Calculations on CsCdSb (space group P4/nmm, #129) (lattice fixed to that of CsCdAs) with r²SCAN yield a mean distance to the nearest neighbour of 3.143 Å and a mean distance from the Sb site to its 4 nearest neighbours of 2.902 Å. With WC, we obtain for RhNiIn2 (space group Fm-3m, #225) a density of states within about 0.2 eV of the Fermi level of 0.639 states/eV per atom and a mean Fermi velocity of 5.350 10⁵ m/s. Calculations on CdRh2In (space group Fm-3m, #225) with HSE yield a volume of 16.2 Å³/atom. In experiments on LiInS2 (orthorhombic, Pna21), the band gap is 3.57 eV. Calculations on LiInS2 (space group Pmn21, #31) with HSEsol yield a calculated band gap of 2.12 eV. Calculations on WZ GaAs with DFT-LDA yield a lowest optical phonon at the zone centre (negative if imaginary) of 55.08 cm⁻¹. Calculations on Ag2SiS3 (space group Cmc21) with PBEsol+U yield a calculated band gap of 1.12 eV. Calculations on LaHBrI (space group R3m, #160) (at 0.5 GPa) with rVV10 yield a calculated smallest direct gap of 3.079 eV. With GGA-PBEsol, we obtain for ordered In0.5Al0.5P0.25As0.75 (space group P3m1, #156) (remark: without LO-TO splitting) a highest zone-center phonon of 419 cm-1.